a hole in zircon HfSiO4 was studied in VASP (tuned hybrid, single points), where its energy lowering from the delocalized to the self-trapped state equals 0.451 eV, its migration barrier equals 0.295 eV and its optical trap energy equals 2.07 eV.
Within HSE with exact exchange tuned to Koopmans' condition for each design, an excess hole in strained MgO (ε = +0.2%, +2%) is found to have an energy lowering from the delocalized to the self-trapped state of 0.366 eV, a migration barrier of 0.130 eV, an optical trap energy of 1.78 eV and an energy retained after loss of the hole of 0.000 eV.